Computed values

formula  system  method  remark  result
fragmentation of adsorbed SiH2Cl2 into adsorbed SiHCl2 and one hydrogen adatom on the Si-terminated (111) face of C54 TiSi2 precovered with chlorine at an areal density of 10.3 atoms/nm²  1.36 nm² cell  harmonic transition-state theory on r2SCAN+rVV10//rev-vdW-DF2  the same calculation in rev-vdW-DF2 missed its lab check on clean surfaces' barriers; the surface itself rearranges; the layer rearranges into a lower form than its reference; an adsorbed state may be short-lived; the layer has a lower arrangement that the search missed; counts from the reactant's rearranged layer; the top may be too high, as its layer is in a higher form than the reactant's; may include a further rebuilding of the surface  log10 kf(200 °C) in s⁻¹ -4.6; log10 kf(300 °C) in s⁻¹ -1.7; log10 kf(400 °C) in s⁻¹ 0.3
elementary step cyclo[CCCHCHCHCH]* + O* -> cyclo[CCCCHCHCH]* + OH* on the Ir(111) surface  -  harmonic transition-state theory on RPBE//rev-vdW-DF2  -  log10 of the forward rate coefficient in s⁻¹ per surface site at 200 °C, for unit coverages of the reactants -5.3; log10 of the forward rate coefficient in s⁻¹ per surface site at 300 °C, for unit coverages of the reactants -2.1; log10 of the forward rate coefficient in s⁻¹ per surface site at 400 °C, for unit coverages of the reactants 0.1; log10(k_rev/s⁻¹) at 300 °C, per site at unit coverages 6.5
Ti(CH3)Cl3* fragmentation step giving TiCl3* + CH3* on a TiN(100) slab with an N/Ti mixed termination  -  harmonic transition-state theory on r2SCAN+rVV10//rev-vdW-DF2  the same calculation in rev-vdW-DF2 missed its lab check on barriers  log10 kf(200 °C) in s⁻¹ -3.8; log10 kf(300 °C) in s⁻¹ -0.7; log10 kf(400 °C) in s⁻¹ 1.4; log10(k_rev/s⁻¹) at 300 °C, per site at unit coverages 5.8; log10 of the reactive sticking coefficient at 300 °C 0.0
elementary step CC(O)CHC(C)O* + * → CHC(C)O* + CCO* on Rh(211)  -  harmonic transition-state theory on optB88-vdW//rev-vdW-DF2  the same calculation in rev-vdW-DF2 missed its lab check on barriers  log10 kf(200 °C) in s⁻¹ 1.1; log10 kf(300 °C) in s⁻¹ 3.5; log10 kf(400 °C) in s⁻¹ 5.1; log10(k_rev/s⁻¹) at 300 °C, per site at unit coverages 1.9
reaction Co(tmeda)Cl2* → Co(CH3N(CH3)CH2CHN(CH3)CH3)Cl2* + H* on Si-terminated CoSi2(111)  tmeda: tetramethylethylenediamine  harmonic transition-state theory on r2SCAN+rVV10//rev-vdW-DF2  the same calculation in rev-vdW-DF2 missed its lab check on barriers; the path may rise further; the barrier may be too low, as DFT didn't follow the whole path; only an estimate, as no saddle converged  log10 kf(200 °C) in s⁻¹ -8.0; log10 kf(300 °C) in s⁻¹ -4.7; log10 kf(400 °C) in s⁻¹ -2.5; log10 of the reactive sticking coefficient at 300 °C -6.5
reaction Al(Me-amd)I* → AlI* + Me-amd* on Al-terminated θ-CuAl2(001)  Me-amd: N,N'-dimethylacetamidinate  harmonic transition-state theory on RPBE//rev-vdW-DF2  -  log10 kf(200 °C) in s⁻¹ 11.2; log10 kf(300 °C) in s⁻¹ 11.7; log10 kf(400 °C) in s⁻¹ 12.1; log10(k_rev/s⁻¹) at 300 °C, per site at unit coverages 8.8
reaction Mo(Cp)* → Mo* + (Cp)* on Mo(111)  -  harmonic transition-state theory on r2SCAN+rVV10//rev-vdW-DF2  the same calculation in rev-vdW-DF2 missed its lab check on barriers; DFT didn't follow the whole path  log10 kf(200 °C) in s⁻¹ 0.3; log10 kf(300 °C) in s⁻¹ 2.4; log10 kf(400 °C) in s⁻¹ 3.9; log10(k_rev/s⁻¹) at 300 °C, per site at unit coverages 7.6
dissociation of adsorbed Ti(C6H6)2 to adsorbed Ti(C6H6) and C6H6 on Si-terminated TiSi(210) (lattice constants b < c < a)  -  harmonic transition-state theory on rev-vdW-DF2  this method missed its lab check on barriers; DFT didn't follow the whole path  log10 kf(200 °C) in s⁻¹ 6.1; log10 kf(300 °C) in s⁻¹ 7.2; log10 kf(400 °C) in s⁻¹ 7.9; log10(k_rev/s⁻¹) at 300 °C, per site at unit coverages 0.5; log10 of the reactive sticking coefficient at 300 °C -1.0
CH3NC(CH3)NC* fragmentation step giving CH3CNCH3* + CN* on a RhAl(110) slab with an Al/Rh mixed termination  -  harmonic transition-state theory on rev-vdW-DF2  this method missed its lab check on barriers  log10 kf(200 °C) in s⁻¹ 4.3; log10 kf(300 °C) in s⁻¹ 5.7; log10 kf(400 °C) in s⁻¹ 6.6
elementary step CH3CH2OH* + I* → CH3CH2O* + HI* on Cu(111)  -  harmonic transition-state theory on rev-vdW-DF2  this method missed its lab check on barriers; only an estimate, as no saddle converged  log10 of the forward rate coefficient in s⁻¹ per surface site at 200 °C, for unit coverages of the reactants -3.1; log10 of the forward rate coefficient in s⁻¹ per surface site at 300 °C, for unit coverages of the reactants -0.3; log10 of the forward rate coefficient in s⁻¹ per surface site at 400 °C, for unit coverages of the reactants 1.6; log10(k_rev/s⁻¹) at 300 °C, per site at unit coverages 11.5
reaction Nb(N(CH3)2)2* + H* → Nb(N(CH3)2)* + HN(CH3)2* on Si-terminated NbSi2(10-12)  -  harmonic transition-state theory on optB88-vdW//rev-vdW-DF2  the same calculation in rev-vdW-DF2 missed its lab check on barriers  log10 of the forward rate coefficient in s⁻¹ per surface site at 200 °C, for unit coverages of the reactants 1.7; log10 of the forward rate coefficient in s⁻¹ per surface site at 300 °C, for unit coverages of the reactants 4.1; log10 of the forward rate coefficient in s⁻¹ per surface site at 400 °C, for unit coverages of the reactants 5.8; log10(k_rev/s⁻¹) at 300 °C, per site at unit coverages 7.1
surface reaction CHCHCHCHCH_ads → CHCHCHCHC_ads + H_ads on single-crystal Ru(0001)  -  harmonic transition-state theory on RPBE//rev-vdW-DF2  -  log10 kf(200 °C) in s⁻¹ 12.3; log10 kf(300 °C) in s⁻¹ 12.5; log10 kf(400 °C) in s⁻¹ 12.6; log10(k_rev/s⁻¹) at 300 °C, per site at unit coverages 7.8
the reaction SiCl3I* → SiCl2I* + Cl* on Ni-terminated δ-Ni2Si(100) (axes b < a < c)  -  harmonic transition-state theory on r2SCAN+rVV10//rev-vdW-DF2  the same calculation in rev-vdW-DF2 missed its lab check on barriers; the saddle is mainly another motion than the bond's breaking  log10 kf(200 °C) in s⁻¹ 8.8; log10 kf(300 °C) in s⁻¹ 9.5; log10 kf(400 °C) in s⁻¹ 9.9; log10 of the reactive sticking coefficient at 300 °C 0.0
Cl transfer from adsorbed Al(N(CH3)2)Cl to the Al-terminated γ-TiAl(110) surface leaving adsorbed Al(N(CH3)2)  -  harmonic transition-state theory on optB88-vdW//rev-vdW-DF2  the same calculation in rev-vdW-DF2 missed its lab check on barriers  log10 kf(200 °C) in s⁻¹ 3.9; log10 kf(300 °C) in s⁻¹ 5.4; log10 kf(400 °C) in s⁻¹ 6.5; log10(k_rev/s⁻¹) at 300 °C, per site at unit coverages 12.7
reaction Pt(acac)2* → Pt(CH3C(O)CHC(CH2)O)(acac)* + H* on Si-terminated PtSi(011) (axes b < a < c)  acac: acetylacetonate  harmonic transition-state theory on rev-vdW-DF2  this method missed its lab check on barriers  log10 kf(200 °C) in s⁻¹ 2.6; log10 kf(300 °C) in s⁻¹ 4.0; log10 kf(400 °C) in s⁻¹ 5.0; log10(k_rev/s⁻¹) at 300 °C, per site at unit coverages -18.2; log10 of the reactive sticking coefficient at 300 °C 0.0
the reaction Ni(iPr-amd)* → Ni* + iPr-amd* on Al/Ni-terminated NiAl(110)  iPr-amd: N,N'-diisopropylacetamidinate  harmonic transition-state theory on r2SCAN+rVV10//rev-vdW-DF2  the same calculation in rev-vdW-DF2 missed its lab check on barriers  log10 kf(200 °C) in s⁻¹ 1.9; log10 kf(300 °C) in s⁻¹ 3.7; log10 kf(400 °C) in s⁻¹ 5.0; log10(k_rev/s⁻¹) at 300 °C, per site at unit coverages 7.0
Ta(NH2)F3_ad + H_ad → Ta(NH2)F2_ad + HF_ad on TaN(10-11) (ε phase, N-terminated)  -  harmonic transition-state theory on r2SCAN+rVV10//rev-vdW-DF2  the same calculation in rev-vdW-DF2 missed its lab check on barriers; freeing the products takes more than this barrier; a reactant or product has no intact minimum  log10 of the forward rate coefficient in s⁻¹ per surface site at 200 °C, for unit coverages of the reactants -19.0; log10 of the forward rate coefficient in s⁻¹ per surface site at 300 °C, for unit coverages of the reactants -13.3; log10 of the forward rate coefficient in s⁻¹ per surface site at 400 °C, for unit coverages of the reactants -9.3
Al–acac bond breaking (Al(acac)Cl* → AlCl* + acac*) on the Al/Sc-terminated Al3Sc(111) slab  acac: acetylacetonate  harmonic transition-state theory on optB88-vdW//rev-vdW-DF2  the same calculation in rev-vdW-DF2 missed its lab check on barriers; DFT didn't follow the whole path  log10 kf(200 °C) in s⁻¹ 5.7; log10 kf(300 °C) in s⁻¹ 6.9; log10 kf(400 °C) in s⁻¹ 7.7; log10(k_rev/s⁻¹) at 300 °C, per site at unit coverages 7.3
reaction OH* → H* + O* on Co/Si-terminated CoSi(100) precovered with 15.4 Si per nm²  1.17 nm² cell  harmonic transition-state theory on r2SCAN+rVV10//rev-vdW-DF2  the same calculation in rev-vdW-DF2 missed its lab check on clean surfaces' barriers; the surface itself rearranges; the barrier may be too high, as the path starts above the reactants' lowest state; the slab's lower magnetic state isn't used  log10 kf(200 °C) in s⁻¹ 2.9; log10 kf(300 °C) in s⁻¹ 4.5; log10 kf(400 °C) in s⁻¹ 5.7
reaction MoCl* + H* → Mo* + HCl* on Mo/Si-terminated tetragonal MoSi2(110)  -  harmonic transition-state theory on rev-vdW-DF2  this method missed its lab check on barriers; a lower minimum lies just before the saddle  log10 of the forward rate coefficient in s⁻¹ per surface site at 200 °C, for unit coverages of the reactants -9.9; log10 of the forward rate coefficient in s⁻¹ per surface site at 300 °C, for unit coverages of the reactants -6.0; log10 of the forward rate coefficient in s⁻¹ per surface site at 400 °C, for unit coverages of the reactants -3.2
SiClCH2CHCH2* -> SiCH2CHCH2* + Cl* on RhSi(011) with the MnP structure, Si-terminated, in the b < a < c setting  -  harmonic transition-state theory on rev-vdW-DF2  this method missed its lab check on barriers  log10 kf(200 °C) in s⁻¹ 10.3; log10 kf(300 °C) in s⁻¹ 10.8; log10 kf(400 °C) in s⁻¹ 11.2; log10(k_rev/s⁻¹) at 300 °C, per site at unit coverages 9.1
reaction Ru(acac)(CO)* → Ru(acac)* + CO* on Ru/Si-terminated CsCl-type RuSi(110)  acac: acetylacetonate  harmonic transition-state theory on r2SCAN+rVV10//rev-vdW-DF2  the same calculation in rev-vdW-DF2 missed its lab check on barriers  log10 kf(200 °C) in s⁻¹ 2.8; log10 kf(300 °C) in s⁻¹ 4.7; log10 kf(400 °C) in s⁻¹ 6.1; log10(k_rev/s⁻¹) at 300 °C, per site at unit coverages 8.4
surface reaction Al(N(CH3)2)2Br(ads) → Al(N(CH3)2)2(ads) + Br(ads) on Al3Ti(110) with Al termination  -  harmonic transition-state theory on RPBE//rev-vdW-DF2  -  log10 kf(200 °C) in s⁻¹ 9.9; log10 kf(300 °C) in s⁻¹ 10.4; log10 kf(400 °C) in s⁻¹ 10.8; log10(k_rev/s⁻¹) at 300 °C, per site at unit coverages 9.8; log10 of the reactive sticking coefficient at 300 °C 0.0
the reaction Ta(CH3)3Cl* → Ta(CH3)3* + Cl* on Si-terminated TaSi2(10-12)  -  harmonic transition-state theory on optB88-vdW//rev-vdW-DF2  the same calculation in rev-vdW-DF2 missed its lab check on barriers  log10 kf(200 °C) in s⁻¹ 7.9; log10 kf(300 °C) in s⁻¹ 8.6; log10 kf(400 °C) in s⁻¹ 9.0
SiHCl(ads) → SiH(ads) + Cl(ads) on NiSi(111) with mixed Ni/Si termination  -  harmonic transition-state theory on r2SCAN+rVV10//rev-vdW-DF2  the same calculation in rev-vdW-DF2 missed its lab check on barriers  log10 kf(200 °C) in s⁻¹ 9.7; log10 kf(300 °C) in s⁻¹ 10.2; log10 kf(400 °C) in s⁻¹ 10.5; log10(k_rev/s⁻¹) at 300 °C, per site at unit coverages 0.2
elementary step CoCl2* + B* → CoCl* + BCl* on Co(0001)  -  harmonic transition-state theory on optB88-vdW//rev-vdW-DF2  the same calculation in rev-vdW-DF2 missed its lab check on barriers; the saddle is only one stage's, and another may be higher; a lower path, on which other bonds change too, may exist; DFT didn't follow the whole path  log10 of the forward rate coefficient in s⁻¹ per surface site at 200 °C, for unit coverages of the reactants 8.0; log10 of the forward rate coefficient in s⁻¹ per surface site at 300 °C, for unit coverages of the reactants 8.8; log10 of the forward rate coefficient in s⁻¹ per surface site at 400 °C, for unit coverages of the reactants 9.4; log10(k_rev/s⁻¹) at 300 °C, per site at unit coverages 6.2
the reaction AlH* → Al* + H* on Al/Co-terminated CoAl(110)  -  harmonic transition-state theory on optB88-vdW//rev-vdW-DF2  the same calculation in rev-vdW-DF2 missed its lab check on barriers  log10 kf(200 °C) in s⁻¹ 11.1; log10 kf(300 °C) in s⁻¹ 11.4; log10 kf(400 °C) in s⁻¹ 11.7; log10(k_rev/s⁻¹) at 300 °C, per site at unit coverages 10.1
BO(a) → B(a) + O(a) dissociation step on the Si-terminated (112) facet of tetragonal WSi2  -  harmonic transition-state theory on RPBE//rev-vdW-DF2  the surface itself rearranges; a lower path, on which other bonds change too, may exist; the barrier may be too low, as DFT didn't follow the whole path  log10 kf(200 °C) in s⁻¹ -6.5; log10 kf(300 °C) in s⁻¹ -3.1; log10 kf(400 °C) in s⁻¹ -0.7
reaction AlH2(acac)* → AlH(acac)* + H* on Ni(111)  acac: acetylacetonate  harmonic transition-state theory on optB88-vdW//rev-vdW-DF2  the same calculation in rev-vdW-DF2 missed its lab check on barriers; a bond is so stretched that an adsorbate may be little more than its pieces; a pose with a barely broken bond is lower  log10 kf(200 °C) in s⁻¹ 12.9; log10 kf(300 °C) in s⁻¹ 12.9; log10 kf(400 °C) in s⁻¹ 12.9
cleavage of chlorine from surface-bound AlCl2, with AlCl and Cl both staying adsorbed, on RuAl(100) terminated by aluminum  -  harmonic transition-state theory on rev-vdW-DF2  this method missed its lab check on barriers  log10 kf(200 °C) in s⁻¹ 9.3; log10 kf(300 °C) in s⁻¹ 9.9; log10 kf(400 °C) in s⁻¹ 10.3; log10(k_rev/s⁻¹) at 300 °C, per site at unit coverages 10.1
the reaction SiHCl* → SiCl* + H* on Si-terminated Mo3Si(110)  -  harmonic transition-state theory on r2SCAN+rVV10//rev-vdW-DF2  the same calculation in rev-vdW-DF2 missed its lab check on barriers  log10 kf(200 °C) in s⁻¹ 11.0; log10 kf(300 °C) in s⁻¹ 11.4; log10 kf(400 °C) in s⁻¹ 11.7